* Si0.5Ge0.5(100), with OH on each dimer's Si and H on its Ge, on alternate sides of the row, recoil ejection of GeH from the surface, kick along the outward normal to the group GeH as a whole, which has 1 Ge-Ge and 2 Ge-Si bonds to the surface and whose Ge lies 2.12 Å below the highest atom, 1.22 nm² cell at 0 K: r²SCAN molecular dynamics (remark: not checked against measurements) estimated residual outward kinetic energy of Ge after escape, for a recoil energy of 8.166 eV 0.41 eV, estimated residual outward kinetic energy of Ge after escape, for a recoil energy of 8.799 eV 1.12 eV